RuPt (space group Pmn21) | PBEsol | ΔHf: 0.04 eV atom⁻¹
CdO3Si (space group C2/m, monoclinic) | LDA (remark: doubtful: it includes the strain energy of another functional's geometry) | ΔHf: -2.29 eV atom⁻¹; vs experimental value: CdO3Si (monoclinic, P21/c): formation enthalpy -1189 kJ/mol, or -2.465 eV/atom (298 K)